Calculations on a sheet of GeSSe (P3m1) (1 layer) with PBE+D3(BJ) (remark: doubtful) yield an electron affinity χ of 5.86 eV. With MACE-MPA-0 (machine-learned potential), we obtain for a neutral Sn vacancy in rutile SnO2 (P42/mnm) (under +3% of biaxial strain in the (001) plane, 24-atom cell, O-rich) a formation energy E_f of 6.17 eV. With DFT (PBE), we obtain for a substitutional tellurium impurity at the sulfur site in a sheet of InS (indium monosulfide) (1 in 18) (remark: doubtful: it includes the strain energy of another functional's geometry) a substitution energy E_sub of 0.49 eV. Calculations on MgZn5O6 (R3, no. 146) with HSE06@PBE yield a computed maximum bandgap in the neighbourhood of the Fermi energy of 2.973 eV and a computed occupied-unoccupied gap of 2.973 eV. Calculations on Al3NP2 (P3m1, no. 156) with MACE-MPA-0+D3(BJ) (machine-learned potential) yield an E_f of -0.64 eV atom⁻¹. Calculations on Tl2Ga2SeTe3 (Pma2, no. 28) with PET-OMAD-S (machine-learned potential) yield an E_f of -0.37 eV atom⁻¹. With DFT (PBE), we obtain for a (010) film of TiSi (titanium monosilicide) (about 8 Å thick, with W for the outermost Ti) a density of states within about 0.2 eV of the Fermi energy of 0.684 states/eV per atom. Calculations on L10 NiPd (P4/mmm) with DFT (PBE) yield a total magnetic moment per atom of 0.52 μB/atom. Calculations on a (111)-oriented surface of Te (tellurium) (Pm-3m, no. 221) (7.3 Å film) with DFT (PBEsol) yield a mean nearest-neighbour (NN) spacing of 3.000 Å, an extent of the slab's atomic coordinates along the surface normal of 4.741 Å and a shortest interatomic distance of 3.000 Å. Calculations on CdHgSeTe (P3m1, no. 156) with Stillinger-Weber (force field) yield a bulk elastic modulus of 47 GPa. Calculations on InGaAl4As6 (P2, no. 3) with PBE0 yield a computed maximum bandgap in the neighbourhood of the Fermi energy of 2.755 eV and a computed occupied-unoccupied gap of 2.755 eV. Calculations on an AuCu4(10-11) slab (R-3m, no. 166) (6.9 Å film) with r²SCAN+rVV10 yield an electron work function of 4.68 eV. Calculations on a substitutional tin impurity at the germanium site in Hf3Ge2 (P4/mbm, no. 127) (1 in 12) with DFT (PBEsol) yield a substitution energy E_sub of 1.15 eV. Calculations on a substitutional sulfur impurity at the phosphorus site in In3PAs2 (P3m1, no. 156) (1 in 4) with DFT (PBEsol) yield a substitution energy E_sub of -0.16 eV. With PET-OMat-S (machine-learned potential), we obtain for a chalcopyrite lithium indium telluride(110) slab (11.5 Å film) an E_surf of 0.28 J/m2. Calculations on a neutral gallium antisite on the aluminum site in Cu2AlGaSe4 (I-4, no. 82) (40-atom cell, from the pure elements) with MACE-MPA-0+D3(BJ) (machine-learned potential) yield a formation energy E_f of 0.55 eV. In the lab, CaSO4 (Cmcm) shows a formation enthalpy of -1432.7 kJ/mol (anhydrous, 298 K). Calculations on anhydrite (CaSO4) (Cmcm) with DFT-LDA (remark: doubtful: it includes the strain energy of another functional's geometry) yield an E_f of -2.62 eV atom⁻¹. Calculations on the neutral copper interstitial in PbCl2 (lead chloride) (Fm-3m, no. 225) (24-atom cell, Cl-rich) with DFT (PBEsol) yield a formation energy E_f of 2.46 eV. With CHGNet 0.3.0 (machine-learned potential), we obtain for the (100) surface of ThRu2Ge2 (I4/mmm) (4.2 Å film) an E_surf of 0.89 J/m2. Calculations on a substitutional tin impurity at the gallium site (site 1 of 5) in Ga5AlP5As (Pm, no. 6) (1 in 10) with PBE+D3(BJ) yield a computed maximum bandgap in the neighbourhood of the Fermi energy of 1.234 eV and a computed occupied-unoccupied gap of 0.000 eV. With DFT (PBE), we obtain for the neutral carbon interstitial in Ru2CoNi3Al6 (Cmmm, no. 65) (36-atom cell, from the pure elements) a formation energy E_f of 2.56 eV. With DFT (PBE), we obtain for YInGa2Al2N6 (Cm) an E_f of -0.86 eV atom⁻¹. Calculations on an Al2NP(11-20) slab (P3m1, no. 156) (3.5 Å film) with DFT-LDA yield an electron affinity χ of 3.09 eV. Measurements on SiSe2 (phase not stated) find a band gap of 2.4 eV. Calculations on SiSe2 (silicon diselenide) (P2_1/c, no. 14) with PBE+D3 yield a computed maximum bandgap in the neighbourhood of the Fermi energy of 2.246 eV and a computed occupied-unoccupied gap of 2.246 eV. Calculations on a substitutional cobalt impurity at the iron site in naquite (iron monosilicide) (12.5% Co) with r2SCAN meta-GGA (remark: doubtful: the moment doesn't fit the electron count, so bands are partly filled on this k-mesh) yield a net spin magnetic moment per cell of 7.163 Bohr magnetons and a maximum local spin moment of 1.335 Bohr magnetons. Calculations on a neutral magnesium self-interstitial in Cd3MgSe4 (R-3m, no. 166) (32-atom cell, from the pure elements) with TPSS (remark: doubtful: it includes the strain energy of another functional's geometry) yield a formation energy E_f of 0.36 eV. With SCAN, we obtain for a (001)-oriented surface of zincospiroffite (Zn2Te3O8) (17.3 Å film) a computed min. direct gap of 3.649 eV. With PW91, we obtain for Cd4ZnSe4S (Cm) an average volume per atom of 28.0 Å³ per atom. With DFT (PBEsol), we obtain for an alpha-Bi2Pd(001) slab (11.2 Å film) (remark: doubtful: it includes the strain energy of another functional's geometry) an E_surf of 0.50 J/m2. Calculations on a (100) film of Y2Ni2Ge (about 8 Å thick (on the ordered crystal's own axes), with Co for the outermost Ni) with r2SCAN meta-GGA yield an electron work function of 3.47 eV. Calculations on a Fe3Co3NiPd2(10-10) slab (P31m, no. 157) (15.4 Å film) with DFT (PBEsol) yield a mean nearest-neighbour (NN) spacing of 2.417 Å, an extent of the slab's atomic coordinates along the surface normal of 14.36 Å and a shortest interatomic distance of 2.303 Å. Calculations on a MgPb3(11-20) slab (P-6m2, no. 187) (7.0 Å film) with EAM (force field) yield an E_surf of 0.43 J/m2.